First-principles data

scalar-relativistic r2SCAN gives an isolated pair of neutral Co and Zr atoms (lowest electronic state found) a highest occupied orbital energy (1.2 Å apart) of -3.21 eV, a highest occupied orbital energy (1.3 Å apart) of -3.15 eV, a highest occupied orbital energy (1.4 Å apart) of -3.18 eV, a highest occupied orbital energy (1.5 Å apart) of -3.18 eV, a highest occupied orbital energy (1.6 Å apart) of -3.20 eV and a highest occupied orbital energy (1.8 Å apart) of -3.29 eV.
scalar-relativistic r2SCAN predicts that a pair of neutral K and La atoms in vacuum (lowest electronic state found) has a highest occupied orbital energy (2 Å apart) of -2.80 eV, a highest occupied orbital energy (2.2 Å apart) of -2.89 eV, a highest occupied orbital energy (2.4 Å apart) of -2.85 eV, a highest occupied orbital energy (2.6 Å apart) of -2.83 eV, a highest occupied orbital energy (2.8 Å apart) of -2.80 eV and a highest occupied orbital energy (3 Å apart) of -2.76 eV.